{"compound": "m-Hf0.5Zr0.5O2 (001) slab in vacuum (P21/c, 6 cation layers)", "system": "cations ordered in alternating Hf and Zr planes, 4 H2O per surface, in-plane cell area 27 Å²", "method": "r2SCAN+rVV10", "remark": "not checked against measurements; some molecules are loosely bound and turn easily; sensitive to the arrangement of H; the k-mesh can miss a band edge", "IP (surface with the higher vacuum level) [eV]": 6.83, "ionization energy of the surface with the lower vacuum level [eV]": 5.40, "electron affinity (EA) at the higher-vacuum-level face [eV]": 2.38, "electron affinity (EA) on the lower-vacuum-level side [eV]": 0.94, "theoretical E_gap (counting any surface states) [eV]": 4.45}
{"compound": "Ce-doped polar orthorhombic HfO2 (Pca2₁) with Ce on 6.25% of cation sites", "system": "(001) film, -1% biaxial strain, one Hf30Ce2O64 SQS", "method": "r2SCAN+rVV10", "average dynamical charge of Ce, Born (transverse) [e]": 5.48, "average dynamical charge of Hf, Born (transverse) [e]": 5.24, "average dynamical charge of O, Born (transverse) [e]": -2.63}
{"compound": "clean (10-10) facet of GaN", "system": "etch step Br2(g) → Br (on 1 Ga) + Br (on 1 N) (Br2 breaking its Br-Br bond), lateral cell size: 0.99 nm²", "method": "r2SCAN+rVV10", "remark": "charges from the smooth valence density", "total Bader charge of the gas-derived atoms at the transition state [e]": -0.29, "Bader charge summed over all atoms from the incoming gas in the adsorbed-product configuration [e]": -0.48}
{"compound": "a shorted capacitor of wurtzite Al0.67Sc0.33N (0001) between V(001) electrodes", "system": "8 cation planes thick, ordered alloy with zigzag chains of the rarer cation, bcc V strained to fit the film, single domain, planes counted from the interface that the polarization points away from", "method": "r2SCAN+rVV10", "remark": "not checked against measurements; the electrode is strained by up to 5.4%; an interface reacted", "LDOS at EF (cation plane 7) [per eV per cation]": 0.033, "LDOS at EF (cation plane 8) [per eV per cation]": 0.090}
{"compound": "In-Ga-Zn oxide (amorphous, 1:1:2 metal atomic ratio)", "system": "O atom (neighbours Ga at 1.82 Å (which has 4 O), Ga at 1.82 Å (4 O), In at 2.21 Å (6 O); 2.55 Å from the defect) at an O vacancy holding one H (charge +1; as H on metal; the missing O was bonded to 1 Ga and 2 Zn; nearest metals Zn at 1.7 Å, Zn at 1.8 Å, Ga at 2.6 Å, Zn at 3.1 Å and Ga at 3.2 Å)", "method": "DFT (r2SCAN)", "remark": "not checked against measurements; a learned potential made the glass; without the cell's charged background, about 0.2 eV higher per unit of positive charge; with the core hole its sign may differ", "O 1s binding energy shift without final-state effects, relative to the O average in the defect-free film [eV]": 0.00, "initial-state contribution to the O 1s binding energy shift, referenced to the same atom with no defect present [eV]": 0.25}
{"compound": "glassy MgSiO3", "system": "reaction Mg-O + H2O → Mg-OH + H-O of one molecule with one Mg-O bond, at one 1.97 Å bond picked for a low transition state and for a low product, with the attacked Mg bonded to 4 O, and the leaving O to 1 Si and 2 Mg at angles of 91° and 141° to the bond", "method": "PBE0-D3(BJ) on r2SCAN+rVV10 geometries", "remark": "a learned potential made the glass; the attacked bond doesn't fully break; a higher saddle may lie on the way", "theoretical transition-state band gap at Γ [eV]": 6.69}
{"compound": "the reaction RuOF4(g) + 1/2 CH3CH(CH3)OH(g) → Ru(s) + 3/2 CF2O(g) + 3/2 H2(g) + HF(g)", "method": "rev-vdW-DF2", "remark": "this method missed its lab check, putting depositions too far uphill", "ΔEel for the reaction [eV]": -1.65, "reaction free energy ΔG(T = 200 °C, pi = 1 bar for each gas) [eV]": -3.51, "reaction free energy ΔG(T = 300 °C, pi = 1 bar for each gas) [eV]": -3.82, "reaction free energy ΔG(T = 400 °C, pi = 1 bar for each gas) [eV]": -4.14}
{"compound": "amorphous SiOCN with 11% H (modelled as Si40O40N18C10H14)", "system": "one N2 molecule", "method": "PBE0-D3(BJ) on r2SCAN+rVV10 geometries", "remark": "not checked against measurements; the glass is a bond-switching model; for the intact gas, which may also react with the glass", "ΔE_sol (free gas → lowest-energy site, negative if exothermic, median over 5 cells) [eV]": -0.32}
{"compound": "Ir(111) with a quarter monolayer of O adsorbed at fcc hollows in a (2×2) pattern", "system": "surface Ir atom (bonded to H and 9 Ir, and to B of the adsorbate; 1.1 Å below the adsorbate-free surface's top heavy atom; one of 2 alike) beside reacted BH3 (split into B (on Ir and O), 2 × H (on Ir) and OH (with O from the slab, with no bond to the surface)), at a coverage of 0.98/nm²", "method": "r2SCAN ΔSCF on r2SCAN+rVV10 geometries", "remark": "its lab check passed, but had no case like this; other products may be lower", "binding energy Eb of the iridium 4f7/2 level with respect to the Fermi energy after calibration to one experimental line [eV]": 60.68, "Ir 4f7/2 binding energy shift relative to the substrate peak [eV]": -0.13, "Ir 4f7/2 XPS shift due to initial-state effects, measured from the substrate's own peak [eV]": -0.44, "relaxation contribution to the Ir 4f7/2 chemical shift with respect to the substrate peak [eV]": 0.31}
{"compound": "reaction Al(CH3CH(CH2)CH3)2* + TiCpCl3* → Al(CH3CH(CH2)CH3)2Cl* + TiCpCl2* on Al-terminated γ-TiAl(110)", "method": "optB88-vdW//rev-vdW-DF2", "remark": "the same calculation in rev-vdW-DF2 missed its lab check; only an estimate, as no saddle converged", "transition-state energy relative to the separately adsorbed reactants [eV]": 0.47}
{"compound": "argutite (germanium oxide)", "system": "vacant Ge site, ground-state structure at each charge state q", "method": "DD-r2SCAN", "remark": "the same atoms are lower as another defect; a doubtful state; the supercell may bias an open shell's anisotropy; not checked against measurements", "rate of change of formation energy with (001) in-plane biaxial tensile strain at charge 0 [meV/%]": -315, "strain derivative of the defect formation energy under uniaxial tension along [100], charge state 0 [meV/%]": -83}
{"compound": "low-density amorphous structure of InGaZnO4 at 5.53 grams per cubic centimetre", "system": "In atom (bonded to 5 O at 2.07 to 2.49 Å), no defects, quench #7", "method": "r2SCAN with semicore states", "remark": "such values missed their lab check, which had only other elements; a learned potential made the glass", "C_Q (e²qQ/h) of ¹¹⁵In [MHz]": 154}
{"compound": "amorphous indium zinc oxide with an atomic In:Zn ratio of 1:2", "system": "In atom (bonded to 6 O; 3.76 Å from the defect) at an O vacancy holding one H (charge -1; as H on metal; the missing O was bonded to 4 In; nearest metals In at 1.9 Å, In at 2.2 Å, In at 2.3 Å, In at 2.7 Å and Zn at 2.9 Å)", "method": "DFT (r2SCAN)", "remark": "not checked against measurements; a learned potential made the glass; it may ionize in a larger cell; metals trap two of the electrons, and in HSE06 such forms are almost never as stable as charge +1; without the cell's charged background, about 0.2 eV higher per unit of positive charge; with the core hole its sign may differ", "In 1s binding energy shift without final-state effects, relative to the In average in the defect-free film [eV]": -0.01, "initial-state contribution to the In 1s binding energy shift, referenced to the same atom with no defect present [eV]": 0.04}
{"compound": "loss of one H atom from adsorbed CH3CH2CH2CH2 to the surface, forming CH3CH2CH2CH* and H*, on Si-terminated Mo3Si(110)", "method": "rev-vdW-DF2", "length of the breaking C-H bond in the transition state [Å]": 1.79, "TS imaginary mode frequency with a frozen slab (absolute value) [cm^-1]": 817, "Q_ads^TS (Bader, net) [e]": -0.96, "ΔE_ZPE‡ for the forward reaction [eV]": -0.14}
{"compound": "TiAl3", "space_group": "I4/mmm", "system": "N migration by the interstitial mechanism, at the highest saddle for diffusion in three dimensions, N next to 3 Al and 1 Ti", "method": "DFT (r2SCAN)", "nearest N–Al separation [Å]": 1.79, "nearest N–Ti separation [Å]": 2.28, "distance from N to the nearest ideal Al lattice site [Å]": 1.35, "N jump distance [Å]": 2.00}
{"compound": "In-Ga-Zn oxide (amorphous, 4:1:1 metal atomic ratio)", "system": "Ga atom (bonded to 5 O at 1.88 to 2.11 Å), no defects, quench #3", "method": "LAK on r2SCAN geometries", "remark": "such values missed their lab check; a learned potential made the glass; the sign means little, as η is near 1", "⁷¹Ga C_Q [MHz]": -6.2}
{"compound": "distorted cubic TaN(100) without adsorbates", "system": "surface Ta atom (bonded to 5 N, and to O of the adsorbate; 0.6 Å below the adsorbate-free surface's top heavy atom; one of 2 alike) beside reacted HCOOH (split into CHO2 (on Ta) and H (on N)), at a coverage of 0.65/nm²", "method": "RPBE ΔSCF on r2SCAN+rVV10 geometries", "remark": "its lab check passed, but had no case like this; the thin slab distorts; the surface is metastable, as it has a lower form; the slab is probably too thin, so it may be 0.4 eV off; its calibration, in a metal, may not carry over; other products may be lower", "binding energy Eb of the tantalum 4f7/2 level with respect to the Fermi energy after calibration to one experimental line [eV]": 23.91}
{"compound": "gas-phase reaction Al(N(CH3)2)2Cp → Al(N(CH3)2)Cp + N(CH3)2", "method": "r2SCAN-D4//PBE0-D3(BJ)", "remark": "not checked against measurements", "reaction enthalpy ΔrH at T = 298 K [kJ/mol]": 321.9}
{"compound": "gas-phase ion-pair formation e⁻ + Mo(NtBu)Cl2 → MoCl2⁻ + NtBu⁺ (rearranged) + e⁻", "method": "r2SCAN-D4//ωB97X-D3(BJ)", "remark": "not checked against measurements", "thermochemical onset at 0 K [eV]": 8.42}
{"compound": "Cl-doped 2H-MoSe2 (P63/mmc, 6.25% of Se sites substituted, 2.0×10²¹ cm⁻³)", "system": "ordered uncharged dopants in a bulk layered crystal, r2SCAN+rVV10-optimized lattice of the undoped material, spin-orbit effects ignored", "method": "r2SCAN on r2SCAN+rVV10 geometries", "remark": "the same calculation in HSE06 missed its lab check", "conductivity effective mass along c (pristine host, rigid-band model, same electron density) [m₀]": 0.777, "optical effective mass perpendicular to the c axis (undoped host, rigid bands, same electron concentration) [m₀]": 0.782}
{"compound": "AlCu3", "space_group": "Pmmn", "system": "vacant Cu site, site multiplicity 4, site symmetry m.., a < b", "method": "r2SCAN + dilute-defect thermodynamics with r2SCAN vibrations", "remark": "this method missed its lab check on diffusion in compounds", "lg cd at thermal equilibrium, 400 °C, stoichiometric material, cd per lattice site": -7.9, "base-10 logarithm of the equilibrium number of defects per lattice site at 400 °C in off-stoichiometric material with 0.2 at.% excess aluminum": -7.8, "base-10 logarithm of the equilibrium number of defects per lattice site at 400 °C in off-stoichiometric material with 0.2 at.% excess copper": -8.0}
{"compound": "the aqueous oxidation of the Si-Ge bond of Si(SiH3)2(OH)-GeH3 (a cluster model of SiGe) by H2O2", "system": "3 further explicit waters, etchant at 1 mol/L, multistep oxidation", "method": "ωB97M-V/SMD//B3LYP-D4", "remark": "this method missed its lab check; ωB97M-V's barriers for Ge and SiGe are far above those from measured etch rates", "activation free energy at 25 °C (largest rise from the reactants or any earlier minimum) [kJ/mol]": 92.1, "base-10 logarithm of the per-bond Eyring rate in s⁻¹ at 25 °C and an etchant concentration of 1 mol L⁻¹": -3.3, "dilute-limit log k at 25 °C (k = second-order Eyring rate constant per bond in M⁻¹ s⁻¹)": -3.3}
{"compound": "clean Co(0001)", "system": "reaction Hf(NMe2)4 → Hf(NMe2)3* + NMe2* (Hf(NMe2)4 = tetrakis(dimethylamido)hafnium) at a full inhibitor layer of acetylacetone (enol) (bound by Hacac → C5H7O2* + ½ H2; 2.7 per nm²), 1.47 nm² periodic slab model", "method": "optB88-vdW//r2SCAN+rVV10", "remark": "not checked against measurements; a structure isn't fully relaxed; from a constrained structure, not a true saddle", "apparent activation energy relative to the separated reactants [eV]": 2.70, "reaction barrier from the adsorbed state [eV]": 3.60}
{"compound": "a Si dangling bond (backed by two Si and one O) near the interface of HfO2/SiO2 on Si(001)", "system": "0.6 Å into the Si from interface 1, the upper (001) face of Si against SiO2, total charge 0, reaction: Si-H + HF → Si-F + H2", "method": "DFT (r2SCAN)", "remark": "one path at one site in one model; not checked against measurements", "energy of the reaction's starting structure, taking the isolated uncharged passivated site plus HF in vacuum as zero [eV]": 0.44, "relative energy of the transition structure (zero: neutral passivated defect alone + gaseous HF) [eV]": 1.19, "FS energy vs. lone neutral passivated center and HF(g) [eV]": -1.51, "reaction energy from isolated reactants to isolated products [eV]": -1.25}